Crystal	Space group	System	Method	Result	measured
K2MnCl6	Fm-3m	-	r2SCAN+U	density 2.51 g/cm³; energy above competing phases -48 meV/atom	density 2.56 g/cm³ (K2PtCl6 type, powder, X-ray density)
BeNiO3	R3m	-	HSE	calculated band gap 1.56 eV	-
TlInCl2	P21	-	r2SCAN+rVV10	energy of formation -1.09 eV/atom	-
lithium cobalt nickel silicide LiCoNiSi	No. 216	NSP calculation	r²SCAN	density 6.30 g/cm³; cohesive energy 4.30 eV/atom; states at Fermi level 0.428 per eV per atom	-